crystal	space group	system	experiment	method	remark	result
silver telluride Ag5Te4	Pmm2, no. 25	-	-	DFT (r2SCAN)	-	volume 26.4 Å^3/atom
SnTl2TeS2	Cmcm, no. 63	-	-	DFT (r2SCAN)	-	electronic contribution to the dielectric constant from r2SCAN 8.61
romarchite (SnO)	-	(001)-oriented surface	SnO (P4/nmm): ionisation energy 4.65 eV (film, p-type, measured in air, photoelectron spectroscopy in air)	DFT (r2SCAN)	-	ionisation energy 4.50 eV
Rb2Si4O9	P-1, no. 2	temperature: 300, mass of: Rb, mass: 223.0	-	Boltzmann equation in the hybrid HSE06, with Rb's mass set to 223	-	average κ_L at 300 K (HSE06 BTE, one element's mass modified) 1.31 W m-1 K-1; largest principal value of the HSE06 BTE lattice thermal conductivity tensor at 300 K after mass substitution on one element 2.14 W m-1 K-1; smallest eigenvalue of κ_lat (HSE06, phonon BTE, T = 300 K, one element's mass altered) 0.51 W m-1 K-1; phonon thermal conductivity anisotropy (highest/lowest direction) at 300 K from the Boltzmann equation in HSE06, with mass substitution on one element 4.22; isotopically pure κ_lat at 300 K (orientational average, phonon BTE, HSE06, mass substitution on one element) 1.32 W m-1 K-1; HSE06-BTE average phonon linewidth normalized by frequency at 300 K with mass substitution on one element 6.49 %
SeS	P3221, no. 154	-	-	DD-r2SCANH with spin-orbit coupling	-	DD-r²SCANH direct–fundamental gap difference E_g,dir − E_g 0.26 eV
SnGaLaSrO6	P21, no. 4	wavelength: 248, thickness: 2000, diameter: 50, bias: 3, gap: HSE06, bands: semilocal	-	AMSET (on r2SCAN's bands)	-	μ_e in the photodiode 75.6 cm²/(V s); hole mobility in the photodiode 5.3 cm²/(V s)
MoO3	Pmc21	-	-	hybrid DFT (HSE06)	-	birefringence at 193 nm from the HSE06 band structure 0.620; index of refraction at λ = 193 nm (HSE06) 1.75
lithium palladium chromium oxide LiPdCrO4	P4122, no. 91	gap: HSE06, wavelength: 589, thickness: 200	-	r2SCAN+U	-	theoretical Kane energy parameter of the lowest vertical band-to-band transition 0.02 eV
MoSi2-type ReSi2	-	-	ReSi2 (phase not stated): band gap 0.12 eV	DFT (PBEsol)	-	theoretical band-gap energy 0.00 eV
zinc tin oxide ZnSnO2	C2/m, no. 12	-	-	AMSET without the carriers' screening of phonons (r2SCAN's bands fitted to HSE06's, with spin-orbit coupling)	-	relative contribution of polar optical phonons to hole scattering in the pure crystal at 900 K 81 %; AMSET peak σS² along the most favorable axis divided by σS² along the least favorable axis at equal p-type doping and 900 K 2.5; maximum p-type power factor along the best axis at 900 K from AMSET 5.7 μW/(cm K²); σ (p = 10¹⁹ cm⁻³, 900 K, AMSET) 1 S/cm; AMSET carrier mobility at a p-type doping level of 10¹⁹ cm⁻³ and T = 900 K 0.0 cm²/(V s)
half-Heusler NiTiSi	-	-	-	DFT (r2SCAN)	-	theoretical band-gap energy 0.89 eV
sodium magnesium boride NaMgB4	P6/mmm, no. 191	-	-	DFT (r2SCAN)	-	magnetization M 0.00 μ_B/atom
mercury beryllium telluride HgBeTe2	Pna21, no. 33	(110)-oriented surface	-	r2SCAN+rVV10	-	surface formation energy 0.34 J m-2
Mg7Ga3 intermetallic	P63mc, no. 186	-	-	DFT (r2SCAN)	-	calculated density 3.02 g cm⁻³; decomposition energy (negative if stable) 53 meV/atom; E_coh 2.14 eV per atom; D(E_F) 0.30 per eV per atom
thallium gallium aluminum telluride Tl2GaAlTe4	I-42m, no. 121	temperature: 600, bands: hse06, carriers: electrons, doping: 19	-	r2SCAN's bands fitted to HSE06's (with spin-orbit coupling)	-	HSE06+SOC band gap of the bands used 0.76 eV
Cd2HgSeS2	Cmc21, no. 36	-	-	derived from AMSET without the carriers' screening of phonons (r2SCAN's bands fitted to HSE06's, with spin-orbit coupling), and from the phonons' Boltzmann equation (r2SCAN+rVV10)	-	figure of merit zT at 600 K and optimal electron doping, with κ_l scaled from its 300 K value 0.33
α-MoCuO4	-	temperature: 300	-	Boltzmann equation in the hybrid HSE06	-	mode-averaged phonon linewidth normalized by frequency at 300 K with the HSE06 hybrid functional 4.4 %; relative coherence contribution to the lattice thermal conductivity at 300 K (HSE06) 35 %
spinel Co2MgO4	-	temperature: 300	-	DFT (r2SCAN)	-	lattice thermal conductivity κ_L in the c direction at 300 K from the phonon BTE with the r2SCAN functional 64.18 W m-1 K-1; r2SCAN-calculated κ_ph/CLTE at T = 300 K 14.23 MW/m
Sc3SiSe2	Immm, no. 71	-	-	DFT (PBEsol)	-	magnetization M 0.00 μ_B/atom
VNi2O4F	P21/c, no. 14	temperature: 300, mass of: V, mass: 74.9	-	Boltzmann equation in r2SCAN+U, with V's mass set to 74.9	without scattering by spins	Tr(κ_ph)/3 at T = 300 K from the phonon Boltzmann equation at the r2SCAN+U level, with one atomic species assigned a different mass 6.52 W m-1 K-1; largest principal value of the r2SCAN+U BTE lattice thermal conductivity tensor at 300 K after mass substitution on one element 8.04 W m-1 K-1; lowest directional κ_L at 300 K (r2SCAN+U, phonon BTE, one element's mass altered) 5.16 W m-1 K-1; r²SCAN+U Boltzmann-transport phonon thermal conductivity anisotropy factor (maximum/minimum) at 300 K with one element's atomic mass altered 1.56; r2SCAN+U BTE mean phonon thermal conductivity κ_ph at 300 K with no isotope disorder and the mass of one element substituted 6.56 W m-1 K-1; r²SCAN+U phonon BTE thermal conductivity in the a direction at 300 K with a modified mass for one atomic species 6.37 W m-1 K-1
half-Heusler NiZrGe	F-43m, no. 216	carriers: holes	-	full matrix elements in PBEsol, on HSE06's bands	-	hole mobility calculated with full matrix elements 99 cm²/(V s)
In2AsTe	R-3m	-	-	DFT (r2SCAN)	-	modulus of rigidity 34 GPa; Young's modulus E 86 GPa
Al4La4Ge6Si12O13	Immm, no. 71	(107)-oriented surface	-	DFT (r2SCAN)	may be polar	surface formation energy 1.67 J m-2
ordered Sn0.125Ge0.375Si0.5	I-42m, no. 121	-	-	DFT (r2SCAN)	-	theoretical band-gap energy 0.72 eV
Na2BeF4	Ama2	-	-	hybrid DFT (HSE06)	-	theoretical direct band gap 9.12 eV
InCd6Sb4I3	R3, no. 146	(21-34)-oriented surface	-	r2SCAN+rVV10	-	surface formation energy 0.37 J m-2
chalcopyrite-type SnZnP2	-	(001)-oriented surface	-	DFT (r2SCAN)	-	surface formation energy 0.86 J m-2
zinc-blende AlSb	-	-	linear thermal expansion coefficient 4.1 10⁻⁶/K	r2SCAN+rVV10	-	r2SCAN full-QHA average linear CTE at 300 K 4.4 ×10⁻⁶ K⁻¹; proportion of the positive part of the thermal expansion coefficient α at 300 K cancelled by phonons with Grüneisen parameter γ < 0, from r2SCAN with van der Waals corrections 29 %
SnLaPb2NaSe5	Cm, no. 8	-	-	DFT (r2SCAN)	-	formation energy per atom -1.16 eV per atom
Sr2CuBi	Fm-3m	-	-	HSE06 with spin-orbit coupling	-	energy gap E_g from HSE06 with spin-orbit interaction 0.22 eV; signed inversion gap at the HSE06 level (positive if normal, negative if inverted) 0.29 eV
PtRh3Y3LaSbTe3	R3m, no. 160	-	-	strained cells' stresses (r2SCAN+rVV10)	-	AMSET input longitudinal modulus 164 GPa
potassium hafnium rhenium oxide K2HfReO6	Fm-3m, no. 225	(100)-oriented surface	-	r2SCAN+rVV10	-	surface formation energy 1.29 J m-2